Computed values

r²SCAN+D3(BJ)-ATM predicts that hexagonal delafossite CuYO2 (uniaxially strained by +1.6% along [0001]) has an energy relative to the unstrained cell of 2.704 meV/atom and a uniaxial stress, positive in tension of 3.597 GPa.
DFT-r2SCAN gives AlSb (space group F-43m) (-2.4% biaxial strain in the (001) plane) an energy relative to the unstrained cell of 9.855 meV/atom and a mean in-plane stress, positive in tension of -2.290 GPa.